Calculated properties

compound, case, method, remark, Arrhenius activation energy of the reaction from the adsorbed state (250 °C) [eV], log10 of the rate constant of the reaction from the adsorbed state in s⁻¹ (250 °C), log10 of the reverse rate constant in s⁻¹ (250 °C), log10 of the reaction probability per collision (250 °C)
OH-terminated amorphous SiO2 (4.1 OH nm⁻²), "reaction O-H* + HfCpCl3 → O-Hf(C5H5)Cl2* + HCl (HfCpCl3 = trichloro(cyclopentadienyl)hafnium), 1.45 nm² cell, gas at 10 Pa", transition-state theory on rev-vdW-DF2//r2SCAN+rVV10, this method missed its lab check on sticking probabilities; a lower path may exist; one patch of a glass that a learned potential made; the slab has a lower form, 0.38, 9.0, 7.8, -3.1